1. ordered Mg$_{0.5}$Zn$_{0.5}$Se [No. 156], Ga substitutional on Mg ($\mathrm{Ga_{Mg}}$), 11.1% Ga doping: r2SCAN (remark: doubtful: the moment doesn't fit the electron count, so bands are partly filled on this k-mesh) net spin magnetisation per cell 0.750 Bohr magnetons, maximum spin magnetic moment on a single atom 0.168 Bohr magnetons
2. RuPtO$_4$ [No. 65], N substitutional on O ($\mathrm{N_{O}}$) (next to 1 Pt and 2 Ru), on 1 of 16 sublattice sites: PBEsol substitution energy 2.04 eV